Formula & Symmetry & Case & Functional & Remark & Result \\
\hline
InSb3SeTe5 & #8 & same cell size and shape as BiSb3SeTe5 & PBE+D3(BJ) & doubtful: the gap is so narrow that the bands may be crossed or inverted & calculated band gap 0.04 eV \\
NiAs-type nickel bismuthide & #194 & - & LDA & - & density of states within about 0.2 eV of the Fermi level 0.668 states/eV per atom; mean Fermi velocity 5.891 10⁵ m/s \\